First-principles data

compound & system & method & remark & ε(+2/+1) − E$_{VBM}$, 4H-SiC [eV] & ε(+1/0) − E$_{VBM}$, 4H-SiC [eV] \\
\hline
O vacancy with added H and OH near the interface of SiO2 on the polar faces of 4H-SiC & d = 0.9 Å into a-SiO$_{2}$ from interface 1, 4H-SiC(0001) Si face / a-SiO$_{2}$ & TASK & one site in one model; a lower structure may be missing; the same calculation in HSE06 missed its lab check & 0.44 & 1.78 \\